Calculated properties

| formula | case | functional | remark | charge state stable throughout the band gap of amorphous InGa₃Zn₂O₈ [e] |
|---|---|---|---|---|
| silicon on the aluminum site near the interface of a-Al₂O₃ on a-InGa₃Zn₂O₈ | distance to interface 1 = 0.3 Å, in a-InGa₃Zn₂O₈, O coordination number 5 | HISS | one site in one model; shallow levels aren't counted | 1 |